Computed values

Compound; Symmetry; System; Theory; Remark; Result
Si0.5Ge0.5(100)-2×1 with 1 ML of Cl (one on every dimer atom); -; "C atom (in C4H10Ga; bonded to 2 H, C and Ga; one of 2 alike) of reacted GaEt3 (split into C4H10ClGa (with Cl from the slab, on Cl) and C2H5 (on Ge)), at a coverage of 0.82/nm²"; r²SCAN ΔSCF on r²SCAN+rVV10 geometries; "its lab check passed, but had no case like this; one random arrangement of the alloy; other products may be lower"; binding energy Eb of the carbon 1s level with respect to the vacuum level of the surface without adsorbates (calibrated to one measured line) 289.13 eV
bare monoclinic HfO2(-111); -; band of the antisymmetric C-H stretch of CH3 bonded to Si (5 modes per cell) at the reacting site after the step SiMe3Cl → SiMe3* + Cl*, 1.3 nm² cell; rev-vdW-DF2; "not checked against measurements; the product may have lower forms"; infrared intensity I⊥ (per cell, field perpendicular to the surface plane) 8.8 km/mol
Si monovacancy near the interface between HfSiO4 and Si(001); -; in Si, 1.8 Å from interface 1 (upper Si(001) face in contact with HfSiO4), site coordinated by 4 Si; HSE06; "one site in one model; a nearby site is lower; a lower state of another sort isn't counted; the defect moves or rebonds away from this site; includes a wider rearrangement of the stack; this method missed its lab check"; effective correlation energy U_eff at charge state +1 0.66 eV
aqueous reaction of H3PO4 plus H3O⁺ with BF2-OSi(OH)3 (a cluster representing borosilicate glass) that breaks the B-O bond; -; with 3 extra water molecules treated explicitly, 1 mol L⁻¹ preassembled etchant, via an associative pathway; LC-ωPBE-D3(BJ)/SMD//B3LYP-D4; "this method missed its lab check; the change with temperature is unreliable"; "log10 of the per-bond transition state theory rate in s⁻¹ at 80 °C with 1 M preformed etchant complex 4.7; log10 of the per-bond transition state theory rate in s⁻¹ at 160 °C with 1 M preformed etchant complex 4.4"
4H-SiC/SiO2 heterostructure formed on the polar faces (model no. 4); -; "Si atom (bonded to 3 C at 1.84 to 1.87 Å and 1 O at 1.85 Å; bonded to the added O; 3.3 Å into the 4H-SiC from the interface at the Si face (0001) of 4H-SiC) at a regular C-C bond with added O (charge +2; 0.9 Å into the 4H-SiC from the interface at the Si face (0001) of 4H-SiC) in a stack"; HSE06 ΔSCF; "atoms' shifts narrowly missed their lab check; one small model of the interface; atoms move off their sites; the passivant doesn't stay bonded at the defect; a bond of the stack has broken; the named bond stays whole, and another breaks; the frozen core made Si's shifts 12% too large in test molecules"; Si 2p core-level shift relative to the mean binding energy inside defect-free 4H-SiC 1.98 eV
one additional He atom incorporated in an amorphous WSi2 matrix; -; mean over cells, most stable site half filled in equilibrium with ideal He gas; r2SCAN; "not checked against measurements; a most stable site has a host atom moved to another place, and a lower one may have been missed; a learned potential made the glass"; "log₁₀(p/bar) of the gas at 25 °C 26.9; log₁₀(p/bar) of the gas at 100 °C 22.7; log₁₀(p/bar) of the gas at 400 °C 15.3"
S on N's site with added H near the interface of SiO2 on the polar faces of GaN; -; 3.9 Å inside GaN from interface 1, SiO2/GaN on the (0001) Ga face; HSE06; "one site in one model; one charge is only metastable; this method missed its lab check"; ε(+2/+1) − E_VBM, GaN 3.27 eV
bare GaN (10-10) substrate; -; C atom (bonded to H and 2 C, and to Ga of the surface) of intact adsorbed acetylacetone (enol), at a coverage of 1.01/nm²; PBEsol ΔSCF on r²SCAN+rVV10 geometries; "its lab check passed, but had no case like this; at best metastable, as a reacted form is lower"; binding energy Eb of the carbon 1s level with respect to the vacuum level of the surface without adsorbates (calibrated to one measured line) 289.37 eV
H2O* → OH* + H* on Ru(0001) with 3.1 nm⁻² of preadsorbed N,N'-dimethylacetamidinate; -; 1.59 nm² cell, Me-amd: N,N'-dimethylacetamidinate; r²SCAN+rVV10//rev-vdW-DF2; "the same calculation in rev-vdW-DF2 missed its lab check on clean surfaces' barriers; any barrier to entering the layer is left out"; transition-state energy referenced to the vapor-phase reactant -0.09 eV
Si(100)-(2×1):H with one H per dimer atom; -; etch step (*Si)2(*SiH)SiH + Br(g) → (*Si)2(*SiH)Si• + HBr(g) (Br• taking H), 1.18 nm² surface cell; rev-vdW-DF2//r²SCAN+rVV10; "not checked against measurements; the product is barely a minimum; without the halogen atom's spin-orbit coupling"; energy of the adsorbed products relative to the separated reactants -0.87 eV
hydroxylated anatase TiO2(001) surface (4.7 terminal OH/nm²); -; "C atom (in C11H18OTi; bonded to 3 C and Ti; one of 5 alike) of the adsorbed product of the step O-H* + O-Ti(C5Me5)(OMe)2* → (O)2Ti(C5Me5)(OMe)* + MeOH (earlier: Ti(C5Me5)(OMe)3 binds at O-H and loses OMe as MeOH), at a coverage of 0.78/nm²"; r²SCAN ΔSCF on r²SCAN+rVV10 geometries; "not checked against measurements; the real surface's full reconstruction is left out; the product may have lower forms"; "core-level C 1s binding-energy shift (relative to C bonded to 3 C and Ti in gaseous Ti(C5Me5)(OMe)3) 0.30 eV; initial-state part of the C 1s shift (relative to C bonded to 3 C and Ti in gaseous Ti(C5Me5)(OMe)3) 1.26 eV; final-state (screening) part of the C 1s shift (relative to C bonded to 3 C and Ti in gaseous Ti(C5Me5)(OMe)3) -0.96 eV"
reaction Zn(C2H5)2* → Zn(C2H5)* + C2H5* on Ir(111) precovered with 2.5 Me-amd per nm²; -; 1.61 nm² cell, Me-amd: N,N'-dimethylacetamidinate; harmonic transition-state theory on RPBE//rev-vdW-DF2; "an adsorbed state may be short-lived; the saddle is mainly another motion than the bond's breaking; may be too fast, as any rise to the separated fragments isn't counted; the reactant is unbound in this method, so this means little"; "log10 of the forward rate coefficient in s⁻¹ at 200 °C 12.4; log10 of the forward rate coefficient in s⁻¹ at 300 °C 12.4; log10 of the forward rate coefficient in s⁻¹ at 400 °C 12.4"
interstitial H atom near the interface of Al2O3 with In0.5Ga0.5As(110); -; 8.0 Å into the In0.5Ga0.5As from interface 2, the lower (110) face of In0.5Ga0.5As against Al2O3, bonded to 1 As at charge +1, bonded to 1 Ga at charge -1; HSE06; "one site in one model; one charge is only metastable; this method missed its lab check"; "ε(+1/0) − E_VBM, In0.5Ga0.5As 1.08 eV; Ec − E(+1/0), In0.5Ga0.5As -0.56 eV; Fermi level above the amorphous Al2O3 VBM at which charge states +1 and 0 have equal formation energy 4.44 eV; separation between the amorphous Al2O3 conduction-band edge and the +1/0 trap level, EC − Et 1.00 eV; ε(+1/-1) − E_VBM, In0.5Ga0.5As 0.71 eV; Ec − E(+1/-1), In0.5Ga0.5As -0.19 eV"
zincblende AsGa; F-43m; substitutional Zn impurity at the Ga site complexed with a Ga antisite on the As site, in the q = -1 charge state; r2SCAN; -; "atoms-in-molecules (AIM) charge of one gallium atom 1.5 Å from the defect's center 0.05 e; mean Bader charge on 3 As atoms at 3.0 Å from the defect centre -0.68 e; mean Bader charge on 3 Ga atoms at 3.1 Å from the defect centre 0.43 e; mean Bader charge on 2 Ga atoms at 4.2 Å from the defect centre 0.67 e; atoms-in-molecules (AIM) charge of one arsenic atom 4.3 Å from the defect's center -0.67 e; mean Bader charge on 3 Ga atoms at 5.0 Å from the defect centre 0.66 e"
cleavage of CH3C(CH3)N* into CH3C(CH2)N* and H* on Al/Cu-terminated η2-CuAl(001) (setting with b shortest and a longest); -; -; RPBE//rev-vdW-DF2; -; activation energy from the adsorbed reactant 1.35 eV
an adlayer of atomic P on Al-terminated NiAl(100); -; 1.0 nm² cell; r²SCAN+rVV10//rev-vdW-DF2; "not checked against measurements; at best metastable in rev-vdW-DF2"; adsorbate formation energy averaged over the layer, 16.1 nm⁻², with chemical potentials set by PH3(g) and H2(g) -0.44 eV
amorphous GeSe; -; one H2O molecule, at one cell's bottleneck, centred 2.07 Å from the nearest atom of the undisturbed glass, closest contact H to Se 2.00 Å; rev-vdW-DF2 on r²SCAN+rVV10 geometries; "not checked against measurements; a learned potential made the glass; bonds of the glass change; what the saddle joins is unconfirmed; the barrier is only a lower bound for its path; a lower path may be missing"; "bottleneck energy of the easiest permeation path through the glass, relative to the permeant in vacuum 0.87 eV; diffusion barrier (highest point on the lowest-barrier path through the glass, relative to the lowest-energy site) 1.13 eV"
CHf; Fm-3m; Os hopping between interstitial positions; PBEsol on r²SCAN geometries; not checked against measurements; "barrier to long-range 3D migration 0.91 eV; solution energy at the highest saddle point, relative to bulk Os 10.54 eV"
the reaction Mo(PF3)3* → Mo(PF3)2* + PF3* on Si-terminated Mo5Si3(110); -; -; RPBE//rev-vdW-DF2; this method puts whole depositions too far uphill; ΔrE for separately adsorbed species 0.00 eV
a-InGaZnO4; -; "O atom (bonded to 1 Ga and 3 Zn; 3.96 Å from the defect) at an O vacancy holding one H (charge -1; as H on metal; the missing O was bonded to 1 Ga and 3 Zn; nearest metals Zn at 1.6 Å, Zn at 1.8 Å, Ga at 1.9 Å, Zn at 2.0 Å and In at 3.4 Å)"; r2SCAN; "such values missed their lab check; a learned potential made the glass; metals trap two of the electrons, and in HSE06 such forms are almost never as stable as charge +1"; "¹⁷O NMR quadrupolar coupling parameter C_Q -2.74 MHz; quadrupole asymmetry parameter η 0.68"
4H-SiC(0001), with one OH on each top Si atom; -; ordered monolayer of the silanetriol C11H24O3Si (O-H* + R-Si(OH)3 → O-Si(OH)2R* + H2O, R = undec-10-enyl), 3.49 molecules per nm², 2 per cell; r²SCAN+rVV10 on rev-vdW-DF2 geometries; "this kind of calculation missed its lab check; on the hexagonally stacked one of this polytype's two terraces; such changes were mostly too negative; the silanes aren't cross-linked; the uncoated slab has two close forms, which differ in work function"; work function change upon coating (vacuum level shift, no band bending) 1.07 eV
MgO; Fm-3m; B on Mg's site next to Ga on Mg's site, charge +1, spin 1/2, about Cs symmetry; PBEsol on HSE06 geometries; this charge is never the stable one; "sum of B atomic spin populations 0.53 electrons; sum of Ga atomic spin populations 0.01 electrons; sum of Mg atomic spin populations 0.13 electrons; sum of O atomic spin populations 0.33 electrons"
non-crystalline Ga-Zn oxide of metal composition Ga:Zn = 1:1; -; "O atom (bonded to 3 Ga; 2.63 Å from the defect) at interstitial H (charge -1; as H on metal; nearest metals Ga at 1.5 Å, Zn at 2.1 Å, Ga at 2.7 Å, Zn at 2.9 Å and Ga at 3.1 Å)"; HSE06 on r²SCAN geometries; "such values missed their lab check; a learned potential made the glass; usually not the lowest form at this charge"; ¹⁷O NMR quadrupolar coupling parameter C_Q 5.24 MHz
antipolar orthorhombic (Pbca) Hf0.5Zr0.5O2 with Be on 3.12% of the cation sites and compensating vacancies on 1.56% of the O sites; -; clamped to the polar phase's (001) plane at -2% biaxial strain, in its own lowest orientation, one quasi-random Zr16Hf15BeO63 cell; HSE06 on r²SCAN+rVV10 geometries; not checked against measurements; relative energy (polar Pca2_1 film = 0) -36.1 meV per formula unit